First-principles data

We ran DFT-LDA on AuScO2 [R-3m] and found that its formation energy is -2.50 eV per atom.
When Ni4MgCa [F-43m] is calculated with LAK, the formation energy is -0.05 eV per atom.